Computed values

| crystal | case | method | remark | shortest bond length Rh-Rh [Å] | longest bond length Rh-Rh [Å] | bond length Rh-O (to the adsorbate) [Å] |
|---|---|---|---|---|---|---|
| clean Rh(111) | surface Rh atom (bonded to 9 Rh, and to O of the adsorbate; 0.1 Å above the adsorbate-free surface's top heavy atom; one of 6 alike) beside reacted O3 (split into O (on Rh) and O2 (on Rh)), θ = 1.01 nm⁻² | r2SCAN+rVV10 | other products may be lower | 2.62 | 2.73 | 2.08 |